Simulation summary

compound; case; method; remark; energy to press the molecule through the layer, relative to the gas [eV]
H2 adsorbed on NH-precovered Ru(0001) with 9.8 NH per nm²; supercell area of 1.02 nm²; rev-vdW-DF2; a rough estimate, and no saddle; 0.31
F-precovered Rh(111) (11.9 F per nm²) with adsorbed SiH4; supercell area of 1.01 nm²; RPBE//rev-vdW-DF2; a rough estimate, and no saddle; 1.01
SiH3CH3* on acac-precovered NiSi(111) (mixed Ni–Si termination, 1.9 acac ligands/nm²); 1.54 nm² cell, acac: acetylacetonate; optB88-vdW//rev-vdW-DF2; "a rough estimate, and no saddle; the path's top lies elsewhere"; 0.39
SiH3Cl on TaSi2(10-12) with Si termination and an I precoverage of 6.5 per nm²; supercell area of 1.53 nm²; r²SCAN+rVV10//rev-vdW-DF2; "a rough estimate, and no saddle; the path's top lies elsewhere"; 1.23